{"formula": "GaAl2Sb3", "sg": "P3m1", "case": "P3m1-ordered, unlike-pair fraction 33%", "xc": "r²SCAN+D4", "relative energy vs. P63mc ordering [meV per atom]": -0.049}
{"formula": "SbSeBr", "sg": "P3m1", "case": "P3m1 order with 38% unlike pairs", "xc": "HSE06+D3(BJ)", "remark": "doubtful: it includes the strain energy of another functional's geometry", "relative energy vs. P63mc ordering [meV per atom]": 3.904}
{"formula": "HfTiAsSb", "sg": "P3m1", "case": "P3m1-ordered, unlike-pair fraction 25%", "xc": "PET-OMAD-S (machine-learned potential)", "relative energy vs. P63mc ordering [meV per atom]": -73.21}
{"formula": "TaTiPtAl3", "sg": "P-3m1", "case": "P-3m1-ordered, unlike-pair fraction 62%", "xc": "HSE", "remark": "doubtful: it includes the strain energy of another functional's geometry", "relative energy vs. P63mc ordering [meV per atom]": -12.80}
{"formula": "Ga4SbAs3", "sg": "Cmc21", "xc": "PET-OMat-S+D3(BJ) (machine-learned potential)", "relative energy vs. P63mc ordering [meV per atom]": 2.464}
{"formula": "TaNbCo4", "sg": "P-3m1", "case": "P-3m1-ordered, unlike-pair fraction 38%", "xc": "HSE", "remark": "doubtful: it includes the strain energy of another functional's geometry", "relative energy vs. P63mc ordering [meV per atom]": 5.155}
{"formula": "SrCaNI", "sg": "P-6m2", "case": "P3m1 order with 0% unlike pairs", "xc": "PBEsol+D3", "remark": "doubtful: it includes the strain energy of another functional's geometry", "relative energy vs. P63mc ordering [meV per atom]": 1.197}
{"formula": "VCrGaC", "sg": "P-3m1", "xc": "RPA@r²SCAN", "relative energy vs. P63mc ordering [meV per atom]": 0.921}
{"formula": "Ga2TeS", "sg": "P-6m2", "case": "P3m1-ordered, unlike-pair fraction 0%", "xc": "PET-OMAD-S+D3(BJ) (machine-learned potential)", "remark": "doubtful: a label or description may not fit the structure that was computed", "relative energy vs. P63mc ordering [meV per atom]": -4.964}
{"formula": "Ga2TeSe", "sg": "P-6m2", "xc": "r²SCAN0", "remark": "doubtful: it includes the strain energy of another functional's geometry", "relative energy vs. P63mc ordering [meV per atom]": -0.023}